We ran r²SCAN on a 3C-SiC crystal (F-43m) with 1.5×10²¹ sulfur atoms per cubic centimeter incorporated on 3.12% of its carbon sites (periodic neutral impurities, r2SCAN lattice of the undoped host) (remark: not checked against measurements) and found that its direction-averaged linear strain of the lattice at zero stress is 0.468 %, its lattice strain Δa/a_0 normalised by the number of dopant atoms per unit volume is 3.09 Å³ and its calculated bandgap shift caused solely by the dopants' lattice strain is 0.009 eV.

We ran r2SCAN ΔSCF on r2SCAN+rVV10 geometries on an N atom (in a molecule with no bond to the surface; bonded to 2 H and N; accepting an H bond from O) of intact adsorbed MeNHNH2 on α-cristobalite SiO2(101) slab with single (Q3) silanols at a coverage of 4.9 nm⁻² (surface concentration Γ = 0.61 nm⁻²) (remark: its lab check passed, but had no case like this) and found that its E_B(N 1s) (adsorbate-free surface E_vac = 0, calibrated to one experimental line) is 406.45 eV.

We ran ωB97M-V//r2SCAN+rVV10 on the reaction Cd* + 2 F* + 2 Sn(acac)2(g) → Cd vacancy + Cd(acac)2(g) + 2 SnF(acac)(g) at a top Cd atom (originally bonded to 7 F) on (111) facet of CdF2 (1.50 nm² slab cell) (remark: r2SCAN+rVV10 missed its lab check on which materials etch) and found that its ΔE_rxn per atom removed (overall reaction) is 3.48 eV.

We ran LAK on r2SCAN geometries on a Ga atom (bonded to 4 O; to 5 O without the defect; 2.10 Å from the defect) at an O vacancy (charge +2; the missing O was bonded to 3 Ga; nearest metals Ga at 1.7 Å, Ga at 2.1 Å, Ga at 2.8 Å, Ga at 3.1 Å and Ga at 3.6 Å) in amorphous Ga2O3 (a-Ga2O3) (remark: such values missed their lab check; a learned potential made the glass; includes a lasting rearrangement of the glass) and found that its C_Q (e²qQ/h) of ⁷¹Ga is -12.9 MHz.

When single Ga atom on unsupported graphene with a six-carbon hole (one ring) functionalized with F, one per rim atom on all 6 rim atoms is calculated with rev-vdW-DF2 on r2SCAN+rVV10 geometries (remark: not checked against measurements; a trap on the path costs more to leave), the penetration barrier through the sheet from the landing site is 0.42 eV.

When AlI(N(CH3)2)2 adsorbed on the Al-terminated (110) surface of D0₂₃ ZrAl3 is calculated with r2SCAN+rVV10//rev-vdW-DF2 (remark: the same calculation in rev-vdW-DF2 missed its lab check; some starts fell apart, so it may be short-lived), the binding energy to the surface (negative if bound) is -3.26 eV and the ΔE_f (vs. Al(s), CH4(g), NH3(g), HI(g), H2(g)) is -0.52 eV.

We ran DD-PBE0 on HSE06 geometries on a manganese dopant on a lanthanum site in A-type La2O3 (charge +1, spin 3/2, about Cs symmetry, nucleus: La with 7 O at 2.36 to 2.70 Å, 3.95 Å from the atom with the most spin, mean of 2 alike) (remark: this charge is never the stable one) and found that its spin-up minus spin-down electron count in the atom's Voronoi cell is 0.000 electrons.

When an ordered monolayer of the carboxylic acid C3H6O2 (R-COOH → RCOO* + H*, R = ethyl, H* on a surface anion) on unpassivated (110) face of rutile-structured SnO2 is calculated with optB88-vdW on rev-vdW-DF2 geometries (remark: not checked against measurements; sensitive to the slab's thickness; a small difference, which magnifies errors), the differential reaction energy per molecule from 2.33 to 3.11 molecules/nm² (negative = favorable) is -2.1 eV.

We ran G0W0@ωB97X-D3(BJ)//ωB97X-D3(BJ) on gaseous GaH(NMe2) (name: (dimethylamido)hydridogallium) (remark: not checked against measurements) and found that its ionization energy of occupied level 13, counted from the highest, degenerate levels grouped is 22.9 eV, its ionization energy of occupied level 14, counted from the highest, degenerate levels grouped is 25.9 eV and its ionization energy of occupied level 15, counted from the highest, degenerate levels grouped is 27.5 eV.

We ran GGA-PBEsol on cubic rocksalt (B1) AlN with boron and lutetium substituting 4.17% and 4.17% of the cations, respectively (zero pressure, one Al44B2Lu2N48 SQS) (remark: the same calculation in r2SCAN+rVV10 missed its lab check) and found that its relative energy with respect to the wurtzite phase is 253.6 meV per formula unit.

When silicon–hydrogen bond cleavage by the OH⁻ ion in water for silicon modeled as a Si(SiH3)3-H cluster (extra explicit waters: 2, etchant: 1 M, mechanism: associative) is calculated with r2SCAN-D4/SMD//B3LYP-D4 (remark: this method missed its lab check), the ΔG_RC relative to isolated reactants (T = 25 °C) is 29.6 kJ mol⁻¹, the free energy of the Si–O bond-forming transition state TS1 relative to the isolated reactants at 25 °C is 40.9 kJ mol⁻¹, the relative free energy ΔG of the adduct IM1 at 25 °C (separated reactants taken as zero) is 23.6 kJ mol⁻¹, the G(TS2) − G(separated reactants) for the Si–H bond-breaking step at 25 °C is 59.6 kJ mol⁻¹, the relative Gibbs energy ΔG of INT2 (bond cleaved, incoming group bound to the central atom, 25 °C, separated reactants as zero) is 42.8 kJ mol⁻¹ and the ΔG of the product complex vs. separated reactants (25 °C) is -56.6 kJ mol⁻¹.

When a w-GaN(0001) capacitor with IrO2-terminated SrIrO3(001) electrodes under short-circuit boundary conditions (8 cation planes thick, cubic perovskite SrIrO3 strained to fit the film, single domain, planes counted from the interface that the polarization points away from) is calculated with r2SCAN+rVV10 (remark: not checked against measurements; an electrode reconstructed; an interface reacted), the mean net Bader charge on the cations of cation layer 1 is 1.64 e, the mean net Bader charge on the cations of cation layer 2 is 1.61 e, the mean net Bader charge on the cations of cation layer 3 is 1.62 e, the mean net Bader charge on the cations of cation layer 4 is 1.62 e, the mean net Bader charge on the cations of cation layer 5 is 1.62 e and the mean net Bader charge on the cations of cation layer 6 is 1.62 e.

We ran r²SCAN on an O atom (bonded to 2 In, 1 Ga and 1 Zn; 2.81 Å from the defect) at an O vacancy holding one H (charge -1; as H on metal; the missing O was bonded to 1 In and 2 Ga; nearest metals Ga at 1.7 Å, Ga at 1.8 Å, In at 2.4 Å, Zn at 2.8 Å and Zn at 3.2 Å) in amorphous InGaZnO4 (a-InGaZnO4) (remark: such values missed their lab check; a learned potential made the glass; metals trap two of the electrons, and in HSE06 such forms are almost never as stable as charge +1) and found that its NQCC C_Q for ¹⁷O is 4.83 MHz and its quadrupole asymmetry parameter η is 0.31.

When fluorine at an interstitial site in Co (P63/mmc, hexagonal) (FM, most stable site, F with 6 Co neighbors, F chemical potential from HF/H2) is calculated with RPBE (remark: not checked against measurements), the solution energy E_sol excluding zero-point energy is 4.33 eV and the ZPE-corrected solution energy is 4.29 eV.

When one N2 molecule in non-crystalline WO3 is calculated with r2SCAN on r2SCAN+rVV10 geometries (remark: not checked against measurements; a learned potential made the glass; its cells are open ones, with large voids; in some cells the gas only turns or shifts at the saddle, or a lower path may be missing, or the top is approximate, as no saddle converged, or what the saddle joins is unconfirmed, or the barrier is only a lower bound for its path), the overall permeation barrier along the optimal minimum-energy path (MEP) through the glass, referenced to the isolated gas species (3-cell median) is -0.03 eV.

We ran r²SCAN on an In atom (with a share of the trapped electrons; neighbours O at 2.19, 2.24, 2.27, 2.58 and 2.64 Å; nearest metal In at 3.08 Å; 1.48 Å from the defect) at an O vacancy (charge 0; the missing O was bonded to 3 In and 1 Ga; nearest metals In at 1.5 Å, In at 2.4 Å, Ga at 2.5 Å, In at 2.6 Å and In at 2.8 Å) in amorphous In-Ga oxide (In:Ga = 3:1) (remark: not checked against measurements; a learned potential made the glass; it may ionize in a larger cell; includes a lasting rearrangement of the glass; with the core hole its sign may differ) and found that its initial-state In 1s binding energy relative to the average for indium in the defect-free film is 0.41 eV and its initial-state In 1s core-level shift (CLS) from the same atom's binding energy in the pristine structure is 0.54 eV.

We ran r²SCAN on Cl on O's site in amorphous In-Zn oxide (In:Zn = 1:1) (charge +1, as a chloride ion, with Cl bonded to In at 2.54 Å, In at 2.56 Å, In at 2.72 Å) (remark: a learned potential made the glass) and found that its highest local vibrational mode frequency of the defect (harmonic, frozen host) is 302 1/cm and its Bader effective charge of that Cl is -0.65 e.

When an O atom (neighbours Ga at 1.86 Å (which has 4 O), Ga at 2.08 Å (4 O), In at 2.13 Å (5 O), In at 2.47 Å (6 O); 2.46 Å from the defect) at an O vacancy (charge 0; the missing O was bonded to 1 In and 2 Ga; nearest metals In at 1.8 Å, Ga at 1.8 Å, Ga at 2.7 Å, Ga at 3.0 Å and In at 3.6 Å) in amorphous indium gallium oxide with an atomic In:Ga ratio of 2:1 (broadening width 1 eV, energies corrected to reproduce the experimental peak in ZnO) is calculated with LAK with a full core hole on r2SCAN geometries (remark: such values missed their lab check; a learned potential made the glass; the structure isn't a minimum in HSE06; it may ionize in a larger cell), the photon energy at which the O K-edge absorption cross section first reaches 0.25 Mb is 531.47 eV, the center of gravity of the O K-edge absorption from 528 to 548 eV is 538.40 eV, the X-ray absorption peak energy E_p (O K edge, 1st of 3 peaks) is 533.4 eV, the energy position of oxygen K-edge XANES peak 2 of 3 is 535.7 eV and the O K-edge photoabsorption peak location (no. 3 of 3) is 538.2 eV.

We ran r2SCAN+rVV10//rev-vdW-DF2 on the surface reaction Si2H6(a) → 2 SiH3(a) on Si-terminated TaSi2 (10-12) precovered with 15.7 F per square nanometre (slab cell with a surface area of 1.53 nm²) (remark: the same calculation in rev-vdW-DF2 missed its lab check on clean surfaces' barriers; the layer has a lower arrangement that the search missed; the barrier may be too high, as the path starts above the reactants' lowest state; the surface itself rearranges; counts from the reactant's rearranged layer; the top may be too high, as its layer is in a higher form than the reactant's; the search may have missed a lower arrangement of the layer; may include a further rebuilding of the surface; a lower path, on which other bonds change too, may exist) and found that its E_TS relative to the gas-phase reactant is 1.26 eV.

We ran G0W0@ωB97X-D3(BJ)//ωB97X-D3(BJ) on gaseous AlH2(OH) (name: dihydrido(hydroxo)aluminium) (remark: not checked against measurements) and found that its ionization energy of occupied level 2, counted from the highest, degenerate levels grouped is 12.4 eV, its ionization energy of occupied level 3, counted from the highest, degenerate levels grouped is 12.7 eV, its ionization energy of occupied level 4, counted from the highest, degenerate levels grouped is 14.2 eV, its ionization energy of occupied level 5, counted from the highest, degenerate levels grouped is 17.6 eV and its ionization energy of occupied level 6, counted from the highest, degenerate levels grouped is 30.8 eV.

We ran r2SCAN on HSE06 geometries on a pair made of a nitrogen dopant on an oxygen site and a scandium dopant on a hafnium site in baddeleyite-type HfO2 (charge -1, spin 1/2, on the O site with 4 Hf at a mean 2.20 Å, about C1 symmetry, nucleus: Hf with 6 O at 2.08 to 2.24 Å and 1 N at 2.19 Å, 2.19 Å from the atom with the most spin) (remark: this charge is never the stable one) and found that its spin-up minus spin-down electron count in the atom's Voronoi cell is -0.008 electrons.

We ran r2SCAN with HSE06 band edges on a potassium dopant on an aluminum site in InAl3As4 (P-43m, cubic) (chemically ordered alloy, growth conditions giving the lowest formation energy, Δμ(K) = -1.18 eV, Δμ(Al) = -1.1 eV with respect to elemental K and Al) (remark: not converged with the cell's size; not checked against measurements) and found that its defect formation energy of the -2 charge state for E_F at the valence band edge is 5.50 eV.

When a shorted capacitor of tetragonal (P4mm) PbTiO3 (001) between Rh(001) electrodes (16 cation planes thick, ending in TiO2 below and PbO above, fcc Rh strained to fit the film, abrupt single-domain model, polarized away from the top interface) is calculated with LDA on r2SCAN+rVV10 geometries (remark: the same calculation in HSE06 missed its lab check; carriers spilled into the film in r2SCAN+rVV10, so barriers and fields reflect a pinned band edge, not the interface), the Schottky barrier for electrons Φ_Bn (P away from the contact) is 0.72 eV, the electron barrier Φ_e at the interface with positive bound polarization charge is -0.39 eV, the hole SBH at the interface on the tail side of the polarization vector is 0.85 eV and the Schottky barrier for holes Φ_Bp (P toward the contact) is 1.96 eV.

We ran r2SCAN+rVV10 on tetragonal ZrO2 in P42/nmc with Mg at 3.12% of the cation sites, compensating O vacancies at 1.56% and non-compensating O vacancies at 3.12% of the O sites (zero pressure, one Zr31MgO61 SQS) and found that its cell volume per cation is 33.31 Å³.